Computed values

| compound | symmetry | system | functional | remark | result | expt. |
|---|---|---|---|---|---|---|
| Ru4GeSi3 | No. 146 | +2.4% biaxial strain in the (11-20) plane | PBEsol | - | frequency of the lowest Γ-point optical mode (negative values denote imaginary frequencies) 141.4 cm⁻¹ | - |
| 4H-zinc(II) sulfide | - | - | PBE | - | frequency of the lowest Γ-point optical mode (negative values denote imaginary frequencies) 55.71 cm⁻¹; relative permittivity εr (electronic contribution, averaged over directions) 5.959; isotropically averaged refractive index n(λ → ∞) 2.441; double refraction (ne − no) 0.011 | ZnS (phase not stated): electronic permittivity = 5.2 (optical dielectric constant); ZnS (wurtzite, P63mc): size of the birefringence = 0.02; ZnS (zincblende, F-43m): refractive index = 2.3 |
| TiSi2O6 | No. 21 | +1.5% biaxial strain in the (001) plane | PBEsol | - | frequency of the lowest Γ-point optical mode (negative values denote imaginary frequencies) 10.72 cm⁻¹; relative permittivity εr (electronic contribution, averaged over directions) 2.767; isotropically averaged refractive index n(λ → ∞) 1.663 | - |
| SrTiO2Se | No. 25 | - | SevenNet-0 (machine-learned potential) | doubtful: it relaxed to a cell whose proportions differ from the given one's by over 8% | frequency of the lowest Γ-point optical mode (negative values denote imaginary frequencies) -115.7 cm⁻¹ | - |